When the Mössbauer hyperfine parameters of 57Fe in C10H8Br2Fe in P21, no. 4 is calculated with r²SCAN+rVV10, the isomer shift against α-iron (Fe) is 0.41 mm/s, the quadrupole splitting (Fe) is 2.03 mm/s, the field gradient Vzz (Fe) is 12.2 ×10²¹ V/m² and the field gradient's asymmetry (Fe) is 0.03.
When the Mössbauer hyperfine parameters of 57Fe in Ti3FeB7 (titanium iron boride) in Cmcm, no. 63 is calculated with DFT-r2SCAN, the isomer shift against α-iron (Fe) is 0.08 mm/s, the quadrupole splitting (Fe) is -0.31 mm/s, the field gradient Vzz (Fe) is -1.75 ×10²¹ V/m² and the field gradient's asymmetry (Fe) is 0.71.
When the Mössbauer hyperfine parameters of 57Fe in LaFeCoP2 (lanthanum iron cobalt phosphide) in I-4m2, no. 119 is calculated with DFT-r2SCAN, the isomer shift against α-iron (Fe) is 0.16 mm/s, the quadrupole splitting (Fe) is -0.30 mm/s, the field gradient Vzz (Fe) is -1.81 ×10²¹ V/m² and the field gradient's asymmetry (Fe) is 0.00.
When the Mössbauer hyperfine parameters of 57Fe in FeMo2Se4 (iron molybdenum selenide) in P-1, no. 2 is calculated with DFT-r2SCAN, the isomer shift against α-iron (Fe) is 0.28 mm/s, the quadrupole splitting (Fe) is 0.39 mm/s, the field gradient Vzz (Fe) is 2.30 ×10²¹ V/m² and the field gradient's asymmetry (Fe) is 0.36.
When the Mössbauer hyperfine parameters of 57Fe in FeRhIr2 intermetallic in P4/mmm, no. 123 is calculated with DFT-r2SCAN, the isomer shift against α-iron (Fe) is 0.08 mm/s, the quadrupole splitting (Fe) is -0.29 mm/s, the field gradient Vzz (Fe) is -1.76 ×10²¹ V/m², the field gradient's asymmetry (Fe) is 0.00 and the spin moment in atomic sphere (Fe) is 3.03 μB.
We ran DFT-r2SCAN on the Mössbauer hyperfine parameters of 57Fe in Ta2FeNiSn2 intermetallic in I-42d, no. 122 and found that its isomer shift against α-iron (Fe) is -0.15 mm/s, its quadrupole splitting (Fe) is 0.13 mm/s, its field gradient Vzz (Fe) is 0.79 ×10²¹ V/m² and its field gradient's asymmetry (Fe) is 0.00.
When the Mössbauer hyperfine parameters of 57Fe in TaFeAs (tantalum iron arsenide) in F-43m, no. 216 is calculated with DFT-r2SCAN, the isomer shift against α-iron (Fe) is -0.01 mm/s and the quadrupole splitting (Fe) is 0.00 mm/s.
We ran DFT-r2SCAN on the 57Fe Mössbauer spectrum of Zr2FePtBi2 in I-42d and found that its isomer shift against α-iron (Fe) is 0.28 mm/s, its quadrupole splitting (Fe) is 0.07 mm/s, its field gradient Vzz (Fe) is 0.43 ×10²¹ V/m² and its field gradient's asymmetry (Fe) is 0.00.
We ran DFT-r2SCAN on the Mössbauer hyperfine parameters of 57Fe in Nb2FeNiSn2 intermetallic in I-42d, no. 122 and found that its isomer shift against α-iron (Fe) is -0.14 mm/s, its quadrupole splitting (Fe) is 0.15 mm/s, its field gradient Vzz (Fe) is 0.87 ×10²¹ V/m² and its field gradient's asymmetry (Fe) is 0.00.
We ran r²SCAN+rVV10 on the 57Fe Mössbauer spectrum of C17H14FeO3 in P-1 and found that its isomer shift against α-iron (Fe) is -0.19 mm/s, its quadrupole splitting (Fe) is -1.36 mm/s, its field gradient Vzz (Fe) is -8.00 ×10²¹ V/m² and its field gradient's asymmetry (Fe) is 0.38.
When the Mössbauer hyperfine parameters of 57Fe in Fe2BeP (iron beryllium phosphide) in Fm-3m, no. 225 is calculated with DFT-r2SCAN, the isomer shift against α-iron (Fe) is 0.20 mm/s and the quadrupole splitting (Fe) is 0.00 mm/s.
We ran DFT-r2SCAN on the Mössbauer hyperfine parameters of 57Fe in high-pressure orthorhombic FeP4 and found that its isomer shift against α-iron (Fe) is 0.06 mm/s, its quadrupole splitting (Fe) is -0.61 mm/s, its field gradient Vzz (Fe) is -3.26 ×10²¹ V/m² and its field gradient's asymmetry (Fe) is 0.93.
When the Mössbauer hyperfine parameters of 57Fe in FeHPO4 in Pnma, no. 62 is calculated with DFT-r2SCAN, the isomer shift against α-iron (Fe) is 1.08 mm/s, the quadrupole splitting (Fe) is 1.21 mm/s, the field gradient Vzz (Fe) is 6.94 ×10²¹ V/m², the field gradient's asymmetry (Fe) is 0.55 and the spin moment in atomic sphere (Fe) is 3.28 μB.
We ran DFT-r2SCAN on the Mössbauer hyperfine parameters of 57Fe in Y2FeRh2Ir2B4 in Fmmm, no. 69 and found that its isomer shift against α-iron (Fe) is -0.03 mm/s, its quadrupole splitting (Fe) is -0.67 mm/s, its field gradient Vzz (Fe) is -3.94 ×10²¹ V/m² and its field gradient's asymmetry (Fe) is 0.38.
We ran DFT-r2SCAN on the Mössbauer hyperfine parameters of 57Fe in CeFeSiN in P4/nmm, no. 129 and found that its isomer shift against α-iron (Fe) is 0.12 mm/s, its quadrupole splitting (Fe) is -0.42 mm/s, its field gradient Vzz (Fe) is -2.49 ×10²¹ V/m², its field gradient's asymmetry (Fe) is 0.00 and its spin moment in atomic sphere (Fe) is 2.26 μB.
We ran DFT-r2SCAN on the Mössbauer hyperfine parameters of 57Fe in PaMnFeP2 (protactinium manganese iron phosphide) in I-4m2, no. 119 and found that its isomer shift against α-iron (Fe) is 0.16 mm/s, its quadrupole splitting (Fe) is -0.37 mm/s, its field gradient Vzz (Fe) is -2.25 ×10²¹ V/m² and its field gradient's asymmetry (Fe) is 0.00.